Calculated properties

Ir (Fm$\bar{3}$m), free-standing (111) slab, 0.67 nm thick,, number of atomic layers N = 3
functional: r²SCAN
separation of atomic planes 1 and 2 from the top after relaxation: 2.158 Å
separation of atomic planes 2 and 3 from the top after relaxation: 2.158 Å